1. AlB2-type manganese diboride: r2SCAN lattice constant a 3.005 angstrom, c-axis lattice parameter 3.020 angstrom, density ρ 5.381 g/cm^3, average nearest-neighbor distance 1.923 angstrom, shortest center-to-vertex distance in the B coordination polyhedron 1.735 angstrom, maximum first-shell bond length around boron 1.735 angstrom [measured: a = 3.007, c = 3.037 Å (AlB2 type), density = 5.34 g/cm³ (hexagonal, theoretical density from lattice)]